| Formula | System | Theory | Remark | Lower limit of log10 of the uptake rate on hydroxylated Si over that on SiOCH (150 °C) | Upper limit of log10 of the uptake rate on hydroxylated Si over that on SiOCH (150 °C) |
|---|---|---|---|---|---|
| Si(100)-(2×1), with one OH and one H on each dimer, and every OH on the same side of the row versus methylated amorphous SiO2 (a model of SiOCH), with 2.8 Si-CH3 and 1.4 OH per nm² | initial uptake of bis(ethylcyclopentadienyl)ruthenium after the inhibitor (dimethylamino)trimethylsilane (100 Pa; a layer with a one-molecule gap in each cell wherever it stays, which leaves SiOCH with none), precursor partial pressure 10 Pa | transition-state theory on rev-vdW-DF2//r2SCAN+rVV10 (no better than guessing on published processes) | this method missed its lab check on sticking probabilities; first steps on ideal surfaces, not a film's selectivity; one patch of a glass that a learned potential made; the limits are for a further step that takes 1 s or no time; the slab may have a lower form; this approach missed its lab check on selectivity; uptake on SiOCH may be too high | -20.0 | -17.1 |